Relaxed structures from a DFT study of Mn at the Σ11 (113)[1-10] symmetric tilt grain boundary in bcc Mo

They can include metastable forms and reference structures, such as a clean host or a free molecule. Learned potentials proposed many of the starting structures, and made any amorphous part.

A bicrystal and its third vector (MnMo167, net moment 1.7 μB), relaxed in r2SCAN:
168
Lattice="6.6838 7.3892 -0.0044 -6.6838 7.3892 -0.0044 0 -0.0162 27.1115" pbc="T T T"
Mo -1.113 4.397 0.204
Mo 3.343 4.397 0.207
Mo -5.567 7.186 0.165
Mo -1.114 7.186 0.161
Mo 3.343 7.181 0.165
Mo 1.116 11.787 0.204
Mo -1.113 1.756 0.405
Mo -3.34 9.146 0.394
Mo 1.116 9.145 0.401
Mo -3.34 6.432 1.471
Mo 1.115 6.432 1.467
Mo 5.572 6.432 1.471
Mo -3.34 3.72 1.675
Mo 1.115 3.72 1.671
Mo -1.112 11.109 1.671
Mo -5.568 8.523 2.287
Mo -1.113 8.523 2.291
Mo 3.343 8.524 2.288
Mo -1.113 5.725 2.752
Mo 3.343 5.725 2.757
Mo 1.116 13.114 2.752
Mo -1.112 3.085 3.092
Mo -3.34 10.473 3.084
Mo 1.115 10.474 3.088
Mo -3.34 7.801 3.658
Mo 1.115 7.801 3.659
Mo 5.572 7.801 3.659
Mo 1.115 5.057 4.148
Mo -1.112 12.447 4.148
Mo -3.34 5.059 4.154
Mo 1.116 2.418 4.577
Mo -1.113 9.807 4.577
Mo 3.343 9.807 4.574
Mo -5.569 7.1 5.085
Mo -1.112 7.1 5.081
Mo 3.343 7.101 5.081
Mo -1.113 4.418 5.554
Mo 3.343 4.416 5.558
Mo 1.116 11.807 5.554
Mo -1.113 1.752 6.003
Mo -3.34 9.139 5.999
Mo 1.115 9.141 5.999
Mo -3.34 6.444 6.497
Mo 1.114 6.444 6.486
Mo 5.572 6.444 6.49
Mo -3.34 3.757 6.982
Mo 1.115 3.752 6.974
Mo -1.112 11.141 6.974
Mo 3.343 8.46 7.449
Mo -5.568 8.457 7.451
Mo -1.113 8.457 7.455
Mo -1.116 5.757 7.945
Mo 3.343 5.755 7.941
Mo 1.119 13.147 7.945
Mo -1.114 3.09 8.394
Mo -3.34 10.474 8.394
Mo 1.116 10.479 8.39
Mo 1.112 7.804 8.848
Mo 5.575 7.804 8.848
Mo -3.34 7.801 8.862
Mo -3.341 5.086 9.376
Mo 1.114 5.081 9.355
Mo -1.111 12.47 9.355
Mo 1.115 2.455 9.817
Mo -1.112 9.844 9.817
Mo 3.343 9.852 9.805
Mo -5.559 7.087 10.273
Mo -1.122 7.087 10.268
Mo 3.343 7.091 10.253
Mo -1.115 4.427 10.892
Mo 3.343 4.418 10.893
Mo 1.118 11.817 10.892
Mo -1.114 1.779 11.184
Mo -3.341 9.154 11.206
Mo 1.117 9.168 11.179
Mo 1.122 6.355 11.587
Mo 5.564 6.355 11.591
Mo -3.341 6.382 11.693
Mo -3.341 3.782 12.309
Mo 1.112 3.777 12.312
Mo -1.109 11.166 12.312
Mo 3.343 8.429 12.446
Mo -5.559 8.425 12.459
Mo -1.122 8.425 12.464
Mo 1.116 7.616 13.71
Mo 5.57 7.616 13.71
Mn -3.341 7.698 13.701
Mo -1.117 3.002 13.765
Mo -3.341 10.399 13.756
Mo 1.12 10.392 13.76
Mo 3.343 5.634 13.982
Mo -1.191 5.686 14.003
Mo 1.193 13.075 14.004
Mo -5.553 8.327 14.995
Mo -1.129 8.328 14.999
Mo 3.343 8.34 15.016
Mo 1.113 3.659 15.217
Mo -1.111 11.048 15.218
Mo 3.343 11.043 15.224
Mo -3.341 6.263 15.728
Mo 1.112 6.243 15.822
Mo 5.575 6.243 15.826
Mo -1.113 1.654 16.308
Mo -3.341 9.03 16.266
Mo 1.116 9.043 16.303
Mo -1.119 4.3 16.628
Mo 3.343 4.294 16.64
Mo 1.121 11.689 16.628
Mo -5.559 6.964 17.193
Mo -1.122 6.964 17.188
Mo 3.343 6.964 17.206
Mo 1.113 2.319 17.68
Mo -1.111 9.708 17.68
Mo 3.343 9.71 17.694
Mo -3.341 4.96 18.114
Mo 1.113 4.961 18.115
Mo -1.111 12.35 18.115
Mo -3.341 7.663 18.594
Mo 1.112 7.665 18.614
Mo 5.575 7.665 18.614
Mo -1.112 2.962 19.099
Mo -3.341 10.349 19.078
Mo 1.115 10.351 19.094
Mo -1.115 5.63 19.531
Mo 3.343 5.63 19.542
Mo 1.118 13.02 19.531
Mo -5.567 8.324 20.019
Mo -1.114 8.324 20.023
Mo 3.343 8.325 20.028
Mo 1.116 3.626 20.508
Mo -1.113 11.016 20.507
Mo 3.343 11.019 20.51
Mo -3.341 6.31 20.989
Mo 1.114 6.31 20.989
Mo 5.573 6.31 20.993
Mo -1.112 1.624 21.479
Mo -3.34 9.012 21.467
Mo 1.115 9.013 21.474
Mo -1.113 4.292 21.93
Mo 3.343 4.291 21.932
Mo 1.116 11.681 21.93
Mo -5.569 6.964 22.391
Mo -1.112 6.964 22.386
Mo 3.343 6.965 22.394
Mo 1.116 2.296 22.897
Mo -1.113 9.686 22.897
Mo 3.343 9.686 22.9
Mo 1.115 4.921 23.346
Mo -1.112 12.31 23.346
Mo -3.34 4.923 23.35
Mo -3.34 7.677 23.787
Mo 1.115 7.678 23.796
Mo 5.572 7.678 23.796
Mo -1.113 2.958 24.436
Mo -3.34 10.346 24.426
Mo 1.115 10.347 24.432
Mo -1.112 5.602 24.729
Mo 3.343 5.602 24.733
Mo 1.115 12.991 24.729
Mo -5.568 8.412 25.134
Mo -1.113 8.412 25.138
Mo 3.343 8.413 25.142
Mo 1.115 3.603 25.855
Mo -1.112 10.992 25.856
Mo 3.343 10.993 25.856
Mo -3.34 6.34 26.002
Mo 1.115 6.34 25.997
Mo 5.572 6.34 26.001

A bicrystal and its third vector (MnMo55, net moment 1.6 μB), relaxed in r2SCAN:
56
Lattice="4.4559 0 0 -2.2279 7.3892 -0.0073 0 -0.0268 27.0144" pbc="T T T"
Mo -1.113 4.392 0.205
Mo -1.113 7.173 0.161
Mo 3.343 1.747 0.411
Mo 1.115 6.434 1.469
Mo 1.115 3.721 1.671
Mo 1.115 1.135 2.287
Mo -1.113 5.722 2.755
Mo 3.343 3.084 3.093
Mo 3.343 0.41 3.662
Mo 1.115 5.056 4.151
Mo 1.115 2.414 4.577
Mo -1.113 7.098 5.079
Mo -1.113 4.414 5.555
Mo 3.343 1.748 6.004
Mo 1.115 6.439 6.49
Mo 1.115 3.751 6.979
Mo 1.115 1.063 7.455
Mo -1.113 5.754 7.943
Mo 3.343 3.084 8.391
Mo 3.343 0.401 8.861
Mo 1.115 5.078 9.362
Mo 1.115 2.448 9.809
Mo -1.113 7.074 10.273
Mo -1.113 4.422 10.87
Mo 3.343 1.762 11.178
Mo 1.115 6.374 11.672
Mo 1.115 3.777 12.283
Mo 1.115 1.033 12.443
Mn 3.343 0.312 13.657
Mo 3.343 2.983 13.707
Mo -1.113 5.702 13.933
Mo 1.115 0.888 14.925
Mo 1.115 3.624 15.139
Mo 1.115 6.226 15.631
Mo 3.343 1.612 16.206
Mo -1.113 4.272 16.541
Mo -1.113 6.929 17.094
Mo 1.115 2.292 17.589
Mo 1.115 4.934 18.018
Mo 3.343 0.242 18.504
Mo 3.343 2.934 18.996
Mo -1.113 5.606 19.435
Mo 1.115 0.91 19.932
Mo 1.115 3.603 20.41
Mo 1.115 6.284 20.89
Mo 3.343 1.595 21.371
Mo -1.113 4.266 21.833
Mo -1.113 6.938 22.291
Mo 1.115 2.272 22.804
Mo 1.115 4.898 23.247
Mo 3.343 0.263 23.699
Mo 3.343 2.932 24.329
Mo -1.113 5.573 24.634
Mo 1.115 0.998 25.045
Mo 1.115 3.576 25.764
Mo 1.115 6.316 25.901
